Calculated properties

[DFT-LDA] PdIn [Pm-3m], Ru substituting for Pd, 1 in 16 (remark: doubtful: it includes the strain energy of another functional's geometry): substitution energy = 1.18 eV
[DFT (PBEsol)] orthorhombic In4Ga2PAs5 [Pmm2, No. 25], silicon-for-arsenic substitution (site 3 of 5), site fraction 1/10: substitution energy = 1.36 eV
[r²SCAN-L] In2GaAlSb4 [P-4m2], Zn substituting for Ga, 1 in 4 (remark: doubtful: it includes the strain energy of another functional's geometry): substitution energy = 0.47 eV
[r2SCAN meta-GGA] hexagonal Au-Zn-Ga compound Au2ZnGa2 [P63/mmc, No. 194], silver-for-gold substitution, site fraction 1/12: substitution energy = 0.80 eV
[OFR2] tetragonal thorium iron germanide (ThFe2Ge2) [I4/mmm, No. 139], indium-for-germanium substitution, site fraction 1/10 (remark: doubtful: it includes the strain energy of another functional's geometry): substitution energy = 1.89 eV
[HSE06 hybrid DFT] ZnTa2O6 [P42/mnm], Zr substituting for Ta, 1 in 8 (remark: doubtful: it includes the strain energy of another functional's geometry): substitution energy = 1.78 eV
[HSE06 hybrid DFT] monoclinic MgH4O2I2 [C2/m, No. 12], selenium-for-iodine substitution, site fraction 1/6: substitution energy = 1.96 eV
[r2SCAN meta-GGA] trigonal Ga2Al4N3P3 [P3m1, No. 156], indium-for-gallium substitution (4-fold site), site fraction 1/8: substitution energy = 1.26 eV
[DFT (PBEsol)] orthorhombic yttrium copper oxide (Y2CuO4) [Cmce, No. 64], zirconium-for-yttrium substitution, site fraction 1/8: substitution energy = -0.96 eV
[DFT (PBEsol)] Cu3PS2Se2 [Pmn21], Sb substituting for Se (site 1 of 2), 1 in 8: substitution energy = 1.25 eV
[DFT-LDA] tetragonal magnesium silver indium selenide (Mg2AgInSe4) [I-42m, No. 121], silicon-for-indium substitution, site fraction 1/5 (remark: doubtful: it includes the strain energy of another functional's geometry): substitution energy = 1.57 eV
[DFT-LDA] γ-Ge3N4 [Fd-3m, No. 227], titanium-for-germanium substitution (6-fold site), site fraction 1/24 (remark: doubtful: it includes the strain energy of another functional's geometry): substitution energy = -2.50 eV
[DFT-LDA] orthorhombic Ba-Ir-Sn compound BaIr2Sn2 [Cmme, No. 67], nickel-for-iridium substitution (4-fold site), site fraction 1/12 (remark: doubtful: it includes the strain energy of another functional's geometry): substitution energy = 0.26 eV
[DFT (PBEsol)] MgLa2GeO6 [R-3], Eu substituting for La, 1 in 6: substitution energy = 1.74 eV
[DFT-LDA] tetragonal magnesium manganese phosphide (MgMnP) [P4/nmm, No. 129], tin-for-magnesium substitution, site fraction 1/8 (remark: doubtful: it includes the strain energy of another functional's geometry): substitution energy = 2.76 eV
[HSE06 hybrid DFT] cubic Cu3SbSe4 [P-43m, No. 215], phosphorus-for-selenium substitution, site fraction 1/16: substitution energy = 1.14 eV